Simulation summary

compound  symmetry  method  density of electronic states g(E) within roughly 0.4 eV on either side of the Fermi level [states/eV per atom]  shear modulus (VRH average) [GPa]  polycrystalline Young's modulus (Hill) [GPa]  highest zone-center phonon frequency of the computed cell [cm^-1]  formation energy referenced to the P4/nmm phases of TiTaSe and TiTaS [meV atom⁻¹]  Poisson's ratio (Hill)
Ta4Ti4Se3S  I4mm  rVV10  0.627  44.33  109.2  311.8  2.223  0.231